Calculated properties

We ran PET-OMat-S (machine-learned potential) on a neutral vacancy on the Sb sublattice in stibiocolumbite (SbNbO4) (48-atom cell, from the pure elements) and found that its formation energy is 4.55 eV.
When a neutral S-on-Na antisite (site 2 of 2) in beta-NaS in P63/mmc (32-atom cell, Na-rich) is calculated with DFT-r2SCAN, the formation energy is 5.30 eV.
When neutral B in an interstitial position in rhombohedral C4 Nb3 Zr1 in R-3m (32-atom cell, from the pure elements) is calculated with DFT-PBEsol (remark: doubtful: it includes the strain energy of another functional's geometry), the formation energy is 3.05 eV.
We ran PET-OMat-S (machine-learned potential) on neutral W on the Nb site in trigonal Nb1 S3 Te1 W1 in P3m1 (24-atom cell, from the pure elements) (remark: doubtful: it includes the strain energy of another functional's geometry) and found that its formation energy is 0.67 eV.